monoclinic SOI₂ [P2₁/m, #11]
functional: HSE06+D3(BJ)
computed Eg (direct): 2.070 eV

monoclinic Hf₄Mo₃ [C2/m, #12]
functional: DFT (LDA)
computed band gap Eg: 0.00 eV

orthorhombic CoAl₂SO₈ [Cmmm, #65], +1.6% biaxial strain in the (001) plane
functional: DFT-PBEsol
density of states within about 0.4 eV of the Fermi energy: 0.259 states/eV per atom
spin polarisation of the electronic states near the Fermi level: -58.54 %
largest atomic spin magnetic moment: 0.663 Bohr magnetons
mean in-plane stress σ∥ (positive = tensile): 6.047 GPa

tetragonal Ru₈Ga [I4/mmm, #139], on the lattice of Co8Ga
functional: DFT-r2SCAN
density of states within about 0.2 eV of the Fermi energy: 0.634 states/eV per atom

trigonal Ti₂Pt₃S₃Se₇ [P3m1, #156], at 4 GPa
functional: rev-vdW-DF2
atomic volume: 19.1 A^3/atom

tetragonal Cs₂ScCl₅ [P4/mmm, #123]
functional: DFT-r2SCAN
elastic constant C33: 53.13 GPa
elastic constant C44: 7.59 GPa
ν_VRH: 0.244
vL (polycrystal): 2.863 km/s
aggregate shear-wave velocity VS: 1.665 km/s
Debye temperature (elastic): 167.4 K

Hf3SSe5 [P31m]
functional: rev-vdW-DF2
harmonic average of the effective mass of holes over crystal directions: 0.304 m0
G_VRH: 24.94 GPa
Hill-averaged Young's modulus: 60.30 GPa
elastic constant C11: 120.9 GPa
elastic constant C12: 23.69 GPa

LaPtAl [C2/m]
functional: MACE-MPA-0 (machine-learned potential)
remark: without LO-TO splitting
highest optical phonon frequency at Γ: 310 cm^-1